Computed values

Calculations on a Zn atom (bonded to 4 O at 1.90 to 2.02 Å) in amorphous gallium-zinc oxide (1:2 Ga:Zn) (quenched sample no. 6, free of defects) with HSE06 on r²SCAN geometries (remark: such values missed their lab check; a learned potential made the glass) yield a quadrupole coupling C_Q of ⁶⁷Zn of 30.7 MHz.
With HSE06 on r²SCAN geometries, we obtain for a Zn atom (neighbours O at 1.90, 2.01 and 2.07 Å; H at 1.68 Å; nearest metal Zn at 2.63 Å; 1.68 Å from the defect) at interstitial H (charge -1; as H on metal; nearest metals Zn at 1.7 Å, Zn at 1.8 Å, Zn at 2.8 Å, Zn at 3.0 Å and In at 3.0 Å) in amorphous oxide with a metal composition of In:Ga:Zn = 1:1:2 (remark: such values missed their lab check; a learned potential made the glass; usually not the lowest form at this charge; the sign means little, as η is near 1) a quadrupole coupling C_Q of ⁶⁷Zn of -25.4 MHz and a field-gradient asymmetry η of 0.98.
Calculations on a Zn atom (bonded to 4 O at 1.91 to 2.17 Å) in amorphous oxide with a metal composition of In:Ga:Zn = 1:3:2 (quenched sample no. 8, free of defects) with DFT-r2SCAN (remark: such values missed their lab check; a learned potential made the glass) yield a quadrupole coupling C_Q of ⁶⁷Zn of -25.0 MHz and a field-gradient asymmetry η of 0.53.
Calculations on a Zn atom (with a share of the trapped electrons; neighbours O at 1.97, 2.00 and 2.00 Å; nearest metal Zn at 2.35 Å; 4.81 Å from the defect) at interstitial H (charge -1; as a hydroxyl; nearest metals Zn at 2.4 Å, Zn at 2.5 Å, Zn at 2.6 Å, Zn at 2.6 Å and Zn at 2.8 Å) in amorphous gallium-zinc oxide (1:5 Ga:Zn) with DFT-r2SCAN (remark: such values missed their lab check; a learned potential made the glass; it may ionize in a larger cell; metals trap two of the electrons, and in HSE06 such forms are almost never as stable as charge +1; includes a lasting rearrangement of the glass) yield a quadrupole coupling C_Q of ⁶⁷Zn of 5.8 MHz and a field-gradient asymmetry η of 0.43.